Computed values

crystal & space group & theory & result \\
\hline
Sc$_2$HfCu & P4/mmm, #123 & vdW-DF3-opt2 & electronic DOS in a window of about ±0.2 eV centered on the Fermi energy 1.031 states/eV per atom; avg. Fermi velocity v$_F$ 2.769 10⁵ m/s \\
MgCd$_5$ZnTe$_7$ & R3m, #160 & DFT-PBEsol & directionally averaged hole effective mass (harmonic mean) 0.195 mₑ; Hill shear modulus 14.46 GPa; Hill-averaged Young's modulus 38.84 GPa; c$_{11}$ 63.87 GPa; c$_{12}$ 31.21 GPa \\